First-principles data

* Pb₃Ca₂Ge₃ (P4̄m2): PBEsol crystal density 7.897 g/cm3, mean nearest-neighbour (NN) spacing 3.199 Å, a 4.581 Å, c-axis length 9.215 Å, average nearest-neighbor distance at the 12-coordinate Ge site 3.232 Å
* gold (Fm3̄m), +3% biaxial strain in the (001) plane: EAM (force field) E_strain 3.646 meV atom⁻¹, direction-averaged in-plane stress σ_ip (positive for tension) 0.926 GPa